Computed values

We ran r2SCAN+U on monoclinic CaNi<sub>3</sub>O<sub>14</sub>P<sub>4</sub> (No. 14) (600 K) and found that its median free path (heat carriers) is 11 nm, its median speed (heat carriers) is 3.5 km/s and its median lifetime (heat carriers) is 2.9 ps.
When In3AsTe3 (Cm) (at 300 K) is calculated with r2SCAN+rVV10, the median free path (heat carriers) is 24 nm, the median speed (heat carriers) is 1.3 km/s and the median lifetime (heat carriers) is 20 ps.
When rhombohedral F<sub>3</sub>Zn (No. 167) (300 K) is calculated with DFT (r2SCAN), the median free path (heat carriers) is 12 nm, the median speed (heat carriers) is 2.8 km/s and the median lifetime (heat carriers) is 3.9 ps.
When orthorhombic Co<sub>2</sub>F<sub>2</sub>O<sub>3</sub>Te (No. 62) (300 K) is calculated with r2SCAN+U, the median free path (heat carriers) is 27 nm, the median speed (heat carriers) is 2.5 km/s and the median lifetime (heat carriers) is 9.9 ps.
We ran r2SCAN+rVV10 on orthorhombic P<sub>2</sub>S<sub>7</sub>Zr (No. 70) (600 K) and found that its median free path (heat carriers) is 22 nm, its median speed (heat carriers) is 2.1 km/s and its median lifetime (heat carriers) is 8.4 ps.
We ran r2SCAN+rVV10 on monoclinic F<sub>6</sub>PtSn (No. 12) (300 K) and found that its median free path (heat carriers) is 9.4 nm, its median speed (heat carriers) is 2.0 km/s and its median lifetime (heat carriers) is 4.4 ps.
When Li3TaO4 (P2/c) (at 300 K) is calculated with DFT (r2SCAN), the median free path (heat carriers) is 32 nm, the median speed (heat carriers) is 3.5 km/s and the median lifetime (heat carriers) is 8.5 ps.
We ran r2SCAN+U on triclinic C<sub>6</sub>Ca<sub>3</sub>Fe<sub>2</sub>MgO<sub>18</sub> (No. 2) (300 K) and found that its median free path (heat carriers) is 14 nm, its median speed (heat carriers) is 3.1 km/s and its median lifetime (heat carriers) is 4.5 ps.
We ran DFT (r2SCAN) on monoclinic lead zirconium oxide (PbZrO<sub>3</sub>) (No. 14) (600 K) and found that its median free path (heat carriers) is 12 nm, its median speed (heat carriers) is 2.1 km/s and its median lifetime (heat carriers) is 6.2 ps.
We ran DFT (r2SCAN) on Ho3CuGeS7 (P63) (at 600 K) and found that its median free path (heat carriers) is 17 nm, its median speed (heat carriers) is 2.3 km/s and its median lifetime (heat carriers) is 6.6 ps.
We ran r2SCAN+U on ZnCoP2O7 (P21/c) (at 600 K) and found that its median free path (heat carriers) is 11 nm, its median speed (heat carriers) is 3.2 km/s and its median lifetime (heat carriers) is 3.0 ps.
We ran r2SCAN+U on trigonal AsBaMnO<sub>6</sub> (No. 149) (300 K) and found that its median free path (heat carriers) is 18 nm, its median speed (heat carriers) is 2.7 km/s and its median lifetime (heat carriers) is 7.7 ps.